First-principles data

compound & symmetry & case & method & elastic Debye temperature [K] & observed \\
\hline
TiRu & Pm-3m & on the lattice of HfRu & DFT-PBEsol & 400.0 & - \\
calcite-type cadmium carbonate & - & - & DFT-PBEsol & 388.7 & - \\
Rb3AgCl4 & Pm-3m & - & PET-OMAD-S (machine-learned potential) & 177.2 & - \\
TaNbP2 & P-6m2 & - & DFT-PBEsol & 500.6 & - \\
D022-TiGa$_{3}$ & - & - & DFT-PBEsol & 457.6 & - \\
SrAg & P4/mmm, #123 & - & PET-OMAD-S (machine-learned potential) & 186.0 & - \\
galena (lead sulfide) & - & starting from the Pmmn structure & DFT (LDA) & 240.0 & Debye temperature 229 K (from elastic constants) \\
RhIrAl$_{2}$ & P4/mmm, #123 & - & DFT-PBEsol & 437.4 & - \\